{"compound": "Co₆PtAl", "space_group": "R3̄m", "system": "double counting: fixed, bands: r2scan, kelvin: 600", "method": "r2SCAN+DMFT at 600 K with a fixed double counting, paramagnetic", "gap in the paramagnetic DMFT spectral function [eV]": 0.0}
{"compound": "Cr₂CAs", "space_group": "P6₃/mmc", "system": "double counting: fixed, bands: pbesol, kelvin: 600", "method": "PBEsol+DMFT at 600 K with a fixed double counting, paramagnetic", "gap in the paramagnetic DMFT spectral function [eV]": 0.0, "DFT+DMFT mass enhancement factor": 2.38, "coefficient of the T-linear electronic heat capacity per formula unit in DMFT [mJ/(mol K²)]": 33.5, "largest long-time local moment (z component, paramagnetic DMFT) [μB]": 1.03, "maximum root-mean-square z component of the instantaneous local moment in DMFT [μB]": 2.20}
{"compound": "Ti2MnNiSi2", "space_group": "P21/m", "system": "double counting: fixed, bands: pbesol, kelvin: 600", "method": "PBEsol+DMFT at 600 K with a fixed double counting, paramagnetic", "gap in the paramagnetic DMFT spectral function [eV]": 0.0, "DFT+DMFT mass enhancement factor": 2.35, "coefficient of the T-linear electronic heat capacity per formula unit in DMFT [mJ/(mol K²)]": 31.6, "DMFT persistent local moment [μB]": 1.48, "DMFT local moment μ_loc (instantaneous) [μB]": 2.42}
{"compound": "TaMoMn₃Si", "space_group": "P6₃mc", "system": "j: 0.6, double counting: fixed, bands: r2scan, kelvin: 600", "method": "r2SCAN+DMFT at 600 K with J = 0.6 eV and a fixed double counting, paramagnetic", "gap in the paramagnetic DMFT spectral function [eV]": 0.0, "largest long-time local moment (z component, paramagnetic DMFT) [μB]": 0.62, "maximum root-mean-square z component of the instantaneous local moment in DMFT [μB]": 1.94}
{"compound": "Y3Fe4Ni2Ge6", "space_group": "I4/mmm", "system": "double counting: fixed, bands: pbesol, kelvin: 600", "method": "PBEsol+DMFT at 600 K with a fixed double counting, paramagnetic", "gap in the paramagnetic DMFT spectral function [eV]": 0.0, "DFT+DMFT mass enhancement factor": 1.67, "coefficient of the T-linear electronic heat capacity per formula unit in DMFT [mJ/(mol K²)]": 57.9, "largest long-time local moment (z component, paramagnetic DMFT) [μB]": 0.71, "maximum root-mean-square z component of the instantaneous local moment in DMFT [μB]": 1.87}
{"compound": "NbCr₄C₃", "space_group": "R3̄m", "system": "double counting: fixed, bands: pbesol, kelvin: 600", "method": "PBEsol+DMFT at 600 K with a fixed double counting, paramagnetic", "gap in the paramagnetic DMFT spectral function [eV]": 0.0, "DFT+DMFT mass enhancement factor": 1.76, "coefficient of the T-linear electronic heat capacity per formula unit in DMFT [mJ/(mol K²)]": 32.7, "largest long-time local moment (z component, paramagnetic DMFT) [μB]": 0.85, "maximum root-mean-square z component of the instantaneous local moment in DMFT [μB]": 2.16}
{"compound": "NiPt", "space_group": "R3̄m", "system": "double counting: fixed, bands: r2scan, kelvin: 600", "method": "r2SCAN+DMFT at 600 K with a fixed double counting, paramagnetic", "gap in the paramagnetic DMFT spectral function [eV]": 0.0, "largest long-time local moment (z component, paramagnetic DMFT) [μB]": 0.41, "maximum root-mean-square z component of the instantaneous local moment in DMFT [μB]": 1.03, "lab value": "Pt0.5Ni0.5 (alloy, disordered fcc, Fm-3m): band gap 0 eV (a metal, no gap)"}
{"compound": "HfMoCo₄Zn₂", "space_group": "P4/mmm", "system": "double counting: fixed, bands: pbesol, kelvin: 600", "method": "PBEsol+DMFT at 600 K with a fixed double counting, paramagnetic", "gap in the paramagnetic DMFT spectral function [eV]": 0.0, "DFT+DMFT mass enhancement factor": 1.72, "coefficient of the T-linear electronic heat capacity per formula unit in DMFT [mJ/(mol K²)]": 42.2, "largest long-time local moment (z component, paramagnetic DMFT) [μB]": 0.42, "maximum root-mean-square z component of the instantaneous local moment in DMFT [μB]": 1.75}
{"compound": "Ti2Pd2In", "space_group": "P4/mbm", "system": "double counting: fixed, bands: r2scan, kelvin: 600", "method": "r2SCAN+DMFT at 600 K with a fixed double counting, paramagnetic", "gap in the paramagnetic DMFT spectral function [eV]": 0.0, "DFT+DMFT mass enhancement factor": 1.20, "coefficient of the T-linear electronic heat capacity per formula unit in DMFT [mJ/(mol K²)]": 12.5, "largest long-time local moment (z component, paramagnetic DMFT) [μB]": 0.19, "maximum root-mean-square z component of the instantaneous local moment in DMFT [μB]": 1.60}
{"compound": "Mo₂Mn₃Ge", "space_group": "P6₃/mmc", "system": "double counting: fixed, bands: r2scan, kelvin: 600", "method": "r2SCAN+DMFT at 600 K with a fixed double counting, paramagnetic", "gap in the paramagnetic DMFT spectral function [eV]": 0.0, "largest long-time local moment (z component, paramagnetic DMFT) [μB]": 1.20, "maximum root-mean-square z component of the instantaneous local moment in DMFT [μB]": 2.27}
{"compound": "LiTi₂Co₂Rh₄Sn₃", "space_group": "P3̄m1", "system": "double counting: fixed, bands: pbesol, kelvin: 600", "method": "PBEsol+DMFT at 600 K with a fixed double counting, paramagnetic", "gap in the paramagnetic DMFT spectral function [eV]": 0.0, "DFT+DMFT mass enhancement factor": 2.04, "coefficient of the T-linear electronic heat capacity per formula unit in DMFT [mJ/(mol K²)]": 88.5, "largest long-time local moment (z component, paramagnetic DMFT) [μB]": 0.71, "maximum root-mean-square z component of the instantaneous local moment in DMFT [μB]": 1.56}
{"compound": "TaVMn₂", "space_group": "Fm3̄m", "system": "double counting: fixed, bands: r2scan, kelvin: 600", "method": "r2SCAN+DMFT at 600 K with a fixed double counting, paramagnetic", "gap in the paramagnetic DMFT spectral function [eV]": 0.0, "DFT+DMFT mass enhancement factor": 1.16, "coefficient of the T-linear electronic heat capacity per formula unit in DMFT [mJ/(mol K²)]": 3.4, "largest long-time local moment (z component, paramagnetic DMFT) [μB]": 0.01, "maximum root-mean-square z component of the instantaneous local moment in DMFT [μB]": 1.81}
{"compound": "PdAsS", "space_group": "P2₁3", "method": "r2SCAN+DMFT at 600 K with a fixed double counting, paramagnetic", "gap in the paramagnetic DMFT spectral function [eV]": 0.0, "DFT+DMFT mass enhancement factor": 1.06, "coefficient of the T-linear electronic heat capacity per formula unit in DMFT [mJ/(mol K²)]": 3.6, "maximum root-mean-square z component of the instantaneous local moment in DMFT [μB]": 0.89, "largest long-time local moment (z component, paramagnetic DMFT) [μB]": 0.05}
{"compound": "Ta₈Mn₇In₅", "space_group": "Pmmm", "method": "PBEsol+DMFT at 600 K with a fixed double counting, paramagnetic", "gap in the paramagnetic DMFT spectral function [eV]": 0.0, "DFT+DMFT mass enhancement factor": 1.12, "coefficient of the T-linear electronic heat capacity per formula unit in DMFT [mJ/(mol K²)]": 20.7, "maximum root-mean-square z component of the instantaneous local moment in DMFT [μB]": 1.76, "DMFT persistent local moment [μB]": 0.12}
{"compound": "Hf₂TiC₃", "space_group": "P3̄m1", "method": "r2SCAN+DMFT at 600 K with a fixed double counting, paramagnetic", "gap in the paramagnetic DMFT spectral function [eV]": 0.0, "DFT+DMFT mass enhancement factor": 1.02, "coefficient of the T-linear electronic heat capacity per formula unit in DMFT [mJ/(mol K²)]": 1.8, "maximum root-mean-square z component of the instantaneous local moment in DMFT [μB]": 1.45, "largest long-time local moment (z component, paramagnetic DMFT) [μB]": 0.06}
{"compound": "Li₂Fe₃N₃", "space_group": "Cm", "system": "double counting: fixed, bands: pbesol, kelvin: 600", "method": "PBEsol+DMFT at 600 K with a fixed double counting, paramagnetic", "gap in the paramagnetic DMFT spectral function [eV]": 0.0, "largest long-time local moment (z component, paramagnetic DMFT) [μB]": 2.69, "maximum root-mean-square z component of the instantaneous local moment in DMFT [μB]": 2.98}